Computed values

Compound & Symmetry & Case & Theory & Remark & Result \\
\hline
a-InGaZnO4 (low density, 5.24 g/cc) & - & O atom (bonded to 1 Ga and 2 Zn; 3.05 Å from the defect) at interstitial H (charge -1; as a hydroxyl; nearest metals Zn at 2.5 Å, Ga at 2.7 Å, In at 2.9 Å, Ga at 3.3 Å and Ga at 3.6 Å) & HSE06 on r2SCAN geometries & such values missed their lab check; a learned potential made the glass; metals trap two of the electrons, and in HSE06 such forms are almost never as stable as charge +1; includes a lasting rearrangement of the glass; the sign means little, as η is near 1 & ¹⁷O QCC (C_Q) 4.12 MHz \\
clean (100)-oriented TiN surface & - & bis(dimethylamino)dimethylsilane adsorbed, 1.16 nm² cell & rev-vdW-DF2//r2SCAN+rVV10 & not checked against measurements & adsorption energy for molecular (undissociated) adsorption, negative if favorable -1.17 eV \\
the reaction CH3NH* → CH3N* + H* on Si-terminated tetragonal MoSi2(112) & - & - & harmonic transition-state theory on optB88-vdW//rev-vdW-DF2 & the same calculation in rev-vdW-DF2 missed its lab check on barriers & lg(k_fwd/s⁻¹) at 200 °C -3.7; lg(k_fwd/s⁻¹) at 300 °C -1.0; lg(k_fwd/s⁻¹) at 400 °C 1.0; log10 of the reverse reaction rate per site in s⁻¹ at unit coverages and 300 °C -2.0 \\
gas-phase reaction TeH → Te + H & - & - & ωB97M-V//PBE0-D3(BJ) & spin-orbit coupling is treated only roughly & BDE at 298 K 272.9 kJ mol⁻¹; reaction free energy at 298 K and 1 bar 248 kJ mol⁻¹; reaction free energy at 500 K and 1 bar 230 kJ mol⁻¹; reaction free energy at 700 K and 1 bar 211 kJ mol⁻¹ \\
Si-alloyed polar Pca2₁ ZrO2 with Si on 6.25% of cation sites & - & stress-free, one quasi-random Zr30Si2O64 cell & r2SCAN+rVV10 & - & effective coordination of Si atoms 4.8; average bond length of Si 1.736 angstrom; effective coordination of Zr atoms 6.4; average bond length of Zr 2.131 angstrom; effective coordination of O atoms 3.0; average bond length of O 2.084 angstrom \\
amorphous mixed oxide of indium, gallium and zinc in the atomic proportions 1:2:1 & - & H atom (of a hydroxyl; nearest O at 1.025 and 1.43 Å; its O has Ga at 1.81 Å (which has 4 O), In at 2.09 Å (5 O)) at an O vacancy holding two H (charge +2; as one H on metal and a hydroxyl; the missing O was bonded to 1 Ga and 3 Zn; nearest metals Zn at 1.8 Å, Zn at 1.9 Å, Zn at 2.1 Å, Ga at 2.4 Å and In at 3.4 Å) & r2SCAN & such values missed their lab check, which had only other elements; a learned potential made the glass & ²H NMR quadrupolar coupling parameter C_Q 0.137 MHz; EFG tensor asymmetry 0.15 \\
Ge(100)-2×1 with the dangling bond of every dimer atom saturated by one H & - & etch step (*Ge)2(*GeH)GeH + H2(g) → (*Ge)(*GeH)GeH2 + *GeH (H2 breaking the Ge-Ge back bond), 1.28 nm² cell & r2SCAN+rVV10 & its k-points omit Γ, so the gap may be too wide & highest occupied level of the slab relative to the vacuum level before reaction -4.93 eV; lowest unoccupied level of the slab relative to the vacuum level before reaction -3.54 eV \\
bond cleavage in gaseous ScOCl⁻ yielding ScCl⁻ and a neutral O atom & - & - & ωB97M-V//ωB97X-D3(BJ) & not checked against measurements & D(0 K) 7.05 eV \\
amorphous mixed oxide of indium, gallium and zinc in the atomic proportions 3:1:2 & - & Zn atom (bonded to 5 O; 3.02 Å from the defect) at interstitial H (charge -1; as H on metal; nearest metals In at 1.8 Å, Zn at 1.8 Å, In at 2.8 Å, Zn at 2.8 Å and Zn at 3.0 Å) & HSE06 on r2SCAN geometries & such values missed their lab check; a learned potential made the glass; usually not the lowest form at this charge; includes a lasting rearrangement of the glass & QCC C_Q for Zn-67 28.6 MHz \\
α-PbO2 phase of TiO2 with 1 Y substituting for Ti and 1 F for O per 16-formula-unit cell & - & lowest arrangement found, stress-free & r2SCAN+rVV10 & this method missed its lab check; the rutile cell can't hold a distortion that may lower it; these methods wrongly put other TiO2 phases below rutile; the α-PbO2-type cell's phonons weren't tested & total-energy difference (this phase minus rutile) -38.4 meV per formula unit \\
zinc-blende AlP & F-43m, No. 216 & substitutional magnesium on the aluminum site (MgAl), charge -1, no free-carrier scattering, 1e20 defects/cm³ & HSE06 (partly with r2SCAN force constants) + T-matrix and Boltzmann transport & the same calculation in r2SCAN missed its lab check on dopants that give free carriers; the defect's scattering is probably a little low & phonon thermal conductivity at 300 K with mean free paths limited to 20 nm by boundary scattering 12.0 W m⁻¹ K⁻¹; phonon thermal conductivity at 300 K with mean free paths limited to 100 nm by boundary scattering 26.7 W m⁻¹ K⁻¹; phonon thermal conductivity at 300 K with mean free paths limited to 1000 nm by boundary scattering 51.0 W m⁻¹ K⁻¹ \\
electron-induced heterolytic cleavage ZnHF → ZnF⁺ + H⁻ in the gas phase & - & - & r2SCAN-D4//ωB97X-D3(BJ) & not checked against measurements & 0 K thermochemical limit for the reaction 12.39 eV \\
a-HfO2 with an OH site density of 6.7 sites/nm² & - & reaction O-H* + RuCpEt(CO)2 → O-RuEt(CO)2* + CpH (RuCpEt(CO)2 = dicarbonyl(cyclopentadienyl)(ethyl)ruthenium), 1.19 nm² cell & r2SCAN+rVV10 & one patch of a glass that a learned potential made & r(Ru–O) for the bond formed, product structure 2.15 angstrom \\
scission of surface-bound O2 to 2 surface-bound O atoms on the Ni/Si termination of NiSi(111) & - & - & harmonic transition-state theory on rev-vdW-DF2 & this method missed its lab check on barriers; it probably has a faster way to split & lg(k_fwd/s⁻¹) at 200 °C 12.9; lg(k_fwd/s⁻¹) at 300 °C 12.9; lg(k_fwd/s⁻¹) at 400 °C 12.9; log10 of the reverse reaction rate per site in s⁻¹ at unit coverages and 300 °C -23.8; log10 of the reactive uptake coefficient per gas-surface collision at T = 300 °C 0.0 \\
gas-phase dissociative ionization e⁻ + SiH2(OEt) → SiH(OEt) + H⁺ + 2 e⁻ & - & - & PBE0-D3(BJ)//ωB97X-D3(BJ) & not checked against measurements & 0 K thermochemical limit for the reaction 16.02 eV \\
interstitial N at the Σ7 (321)[-111] symmetric tilt grain boundary in CsCl-type NiAl & - & most stable site, one solute atom per 0.92 nm² & r2SCAN & - & d_min(N-Al) at the N solute 1.94 angstrom; d_min(N-Ni) at the N solute 1.98 angstrom; q_Bader of the N solute -2.31 e; V_Voronoi of the N solute 8.1 Å^3 \\
Si(SiH3)2(OH)-H + H2O2 reaction (aqueous Si-H oxidation, cluster model of Si) & - & 3 further explicit waters, etchant at 1 mol/L, multistep oxidation & ωB97M-V/SMD//B3LYP-D4 & this method missed its lab check; probably too high, as this functional overestimates saddles with a long O-O bond & gas-phase electronic contribution to the activation free energy at 25 °C 10.9 kJ mol⁻¹; continuum solvation contribution to ΔG‡ at 25 °C 64.8 kJ mol⁻¹; ZPE contribution to ΔG‡ at 25 °C 0.4 kJ mol⁻¹; thermal enthalpy term in the activation free energy at 25 °C -3.2 kJ mol⁻¹; −TΔ‡S (25 °C) 59.4 kJ mol⁻¹ \\
clean TiSi2(001) with the C54 structure & - & reaction Ru(dmpd)2 → Ru(dmpd)* + dmpd* (with further changes of bonds; Ru(dmpd)2 = bis(2,4-dimethylpentadienyl)ruthenium), 1.57 nm² cell & r2SCAN+rVV10 & other bonds change too; the saddle may be that of another motion; the slab has a lower form & Bader charge of the reacting Ru atom at the transition state -0.50 e \\
amorphous mixed oxide of indium, gallium and zinc in the atomic proportions 5:1:3 & - & O atom (bonded to 1 In, 2 Ga and 1 Zn; 2.77 Å from the defect) at an O vacancy holding one H (charge +1; as H on metal; the missing O was bonded to 1 Ga and 2 Zn; nearest metals Ga at 1.9 Å, Zn at 2.0 Å, Zn at 2.3 Å, In at 3.0 Å and Ga at 3.4 Å) & r2SCAN & such values missed their lab check; a learned potential made the glass & ¹⁷O QCC (C_Q) 3.42 MHz; EFG tensor asymmetry 0.56 \\
12.5% Ce-substituted polar orthorhombic ZrO2 (space group Pca21), clustered dopant configuration & - & stress-free, Zr28Ce4O64 cell & r2SCAN+rVV10 & - & effective coordination of Ce atoms 6.8; average bond length of Ce 2.271 angstrom; effective coordination of Zr atoms 6.7; average bond length of Zr 2.150 angstrom; effective coordination of O atoms 3.4; average bond length of O 2.161 angstrom \\
Ba1 Pb3 & R-3m, No. 166 & r2SCAN structure & r2SCAN + Boltzmann transport with a constant mean free path & this method missed its lab check; the bands' parts of the mean Hall coefficient nearly cancel, so unequal scattering could change even its sign; so anisotropic that a polycrystal's value can lie far from the mean & ordinary R_H at 295 K (H ∥ a, low-field limit, negative if electron-like) 4.15 ×10⁻¹⁰ m³/C; 295 K low-field ordinary Hall coefficient (B along c, electrons negative, holes positive) 6.61 ×10⁻¹⁰ m³/C; ordinary R_H at 295 K (low-field limit, directional average, negative if electron-like) 4.97 ×10⁻¹⁰ m³/C \\
amorphous In2O3 & - & O atom (neighbours In at 2.07 Å (which has 5 O), In at 2.17 Å (6 O), In at 2.24 Å (6 O); 2.66 Å from the defect) at an O vacancy (charge +2; the missing O was bonded to 4 In; nearest metals In at 2.1 Å, In at 2.2 Å, In at 2.3 Å, In at 2.7 Å and In at 3.5 Å), 1 eV broadening, energy scale calibrated to ZnO's measured peak & LAK with a full core hole on r2SCAN geometries & not checked against measurements; a learned potential made the glass; the structure isn't a minimum in HSE06; includes a lasting rearrangement of the glass & cross section at the 1st of 4 maxima in the O K-edge NEXAFS spectrum 0.98 Mb; O K-edge XAS intensity at the top of peak 2 of 4 (as a cross section) 0.53 Mb; O K-edge XANES peak cross-section (peak 3 of 4) 0.72 Mb; σ_peak (O K-edge, peak 4 of 4) 0.51 Mb \\
Be/O co-substituted wurtzite Al0.67Sc0.33N (2.08% of cation sites Be, 2.08% of anion sites O) & - & stress-free, one quasi-random Al31Sc16BeN47O cell & r2SCAN+rVV10 & - & ε_11^S (static, ⊥ c) 9.40; static dielectric constant along c at fixed strain 13.13 \\
free-standing brookite TiO2(100) slab with 6 cation layers & - & indexed on a 9.2 × 5.4 × 5.1 Å cell, with 1 HCl taken up on each face per 28 Å² cell & r2SCAN+rVV10 & not checked against measurements & avg. cation Bader charge, cation layer no. 1 from surface, avg. of both faces 2.28 e; avg. cation Bader charge, cation layer no. 2 from surface, avg. of both faces 2.35 e; avg. cation Bader charge, cation layer no. 3 from surface, avg. of both faces 2.35 e \\